| Compound | System | Method | Remark | Result |
|---|---|---|---|---|
| amorphous SiO₂ with 4.1 OH per 100 Å² of surface | reaction O-H* + Mo(cht)(CO)3 → O-Mo(CO)3(cht·H)* (Mo(cht)(CO)3 = tricarbonyl(cycloheptatriene)molybdenum) at a full inhibitor layer of bis(dimethylamino)dimethylsilane (bound by SiMe2(NMe2)2 + H* → SiC4H12N* + C2H7N; 2.1 per nm²), 1.45 nm² supercell, gas pressure 10 Pa | transition-state theory on optB88-vdW//r²SCAN+rVV10 | not checked against measurements; one patch of a glass that a learned potential made; the slab has a lower form; with estimated vibrations | log10[k(250 °C)/s⁻¹] for the adsorbed precursor state reacting -3.1 |
| bare (0001) face of ruthenium | reaction Hf(NEtMe)4 → Hf(NEtMe)3* + NEtMe* (Hf(NEtMe)4 = tetrakis(ethylmethylamido)hafnium) at a full inhibitor layer of trimethoxy(propyl)silane (bound by Si(nPr)(OMe)3 → SiC6H15O3* + ½ H2; 1.9 per nm²), 1.57 nm² supercell, gas pressure 10 Pa | transition-state theory on rev-vdW-DF2//r²SCAN+rVV10 | not checked against measurements; the inhibitors move aside, over an unknown barrier; with estimated vibrations | log10[k(250 °C)/s⁻¹] for the adsorbed precursor state reacting -15.2 |
| amorphous Si₃N₄, surface groups: 4.3 NH₂/nm² + 4.3 NH/nm² | reaction N-H* + Mo(MeCp)(CO)2(NO) → N-Mo(CO)2(NO)* + MeCpH (Mo(MeCp)(CO)2(NO) = dicarbonyl(methylcyclopentadienyl)(nitrosyl)molybdenum) at a full inhibitor layer of acetic acid (bound by AcOH + NH2* → C2H3O2* + NH3; 4.3 per nm²), 1.16 nm² supercell, gas pressure 10 Pa | transition-state theory on ωB97M-V//r²SCAN+rVV10 | not checked against measurements; its edge-sharing tetrahedra may be unusually reactive; one patch of a glass that a learned potential made; the slab has a lower form; with estimated vibrations | log10[k(250 °C)/s⁻¹] for the adsorbed precursor state reacting -15.7 |
| amorphous Al₂O₃ with 7.2 OH per 100 Å² of surface | reaction [C5H9O2]* + MoO2Cl2 → Cl* + [C5H9O2]MoO2Cl at a full inhibitor layer of pivalic acid (bound by tBuCOOH + OH* → C5H9O2* + H2O; 3.6 per nm²), less one molecule per cell,, 1.11 nm² supercell, gas pressure 10 Pa | transition-state theory on ωB97M-V//r²SCAN+rVV10 | not checked against measurements; from a constrained structure, not a true saddle; one patch of a glass that a learned potential made; the products lie above the transition state; the slab has a lower form; with estimated vibrations | log10[k(400 °C)/s⁻¹] for the adsorbed precursor state reacting -0.9 |
| clean TiN(100) | reaction Hf(NMe2)4 → C8H23HfN4* + H* (by C-H scission, with the H going to the surface's N; Hf(NMe2)4 = tetrakis(dimethylamido)hafnium), 1.16 nm² supercell, gas pressure 10 Pa | transition-state theory on optB88-vdW//r²SCAN+rVV10 | r2SCAN+rVV10 missed its lab check on sticking probabilities; crowded by its periodic images; with estimated vibrations | log10[k(250 °C)/s⁻¹] for the adsorbed precursor state reacting 0.1 |
| bare (110) face of tungsten | reaction C5H13O2Si* + H2O → C5H14O3Si + H* at a full inhibitor layer of trimethoxy(propyl)silane (bound by Si(nPr)(OMe)3 → SiC5H13O2* + CH2O* + ½ H2; 2.0 per nm²), 1.48 nm² supercell, gas pressure 10 Pa | transition-state theory on rev-vdW-DF2//r²SCAN+rVV10 | r2SCAN+rVV10 missed its lab check on layers' densities and losses; a lower path may exist; other bonds change too; the reference surface relaxed to a lower form; with estimated vibrations | log10[k(250 °C)/s⁻¹] for the adsorbed precursor state reacting 3.4 |
| amorphous HfO2 with 6.7 OH per nm² | reaction [C5H7O2]* + Hf(NEtMe)4 → NEtMe* + [C5H7O2]Hf(NEtMe)3* (Hf(NEtMe)4 = tetrakis(ethylmethylamido)hafnium) at a full inhibitor layer of acetylacetone (enol) (bound by Hacac + OH* → C5H7O2* + H2O; 3.3 per nm²), 1.19 nm² cell, gas at 10 Pa | transition-state theory on rev-vdW-DF2//r²SCAN+rVV10 | not checked against measurements; a higher saddle may lie on the way; an unconfirmed saddle; crowded by its periodic images; one patch of a glass that a learned potential made; with estimated vibrations | log10[k(250 °C)/s⁻¹] for the adsorbed precursor state reacting -15.4 |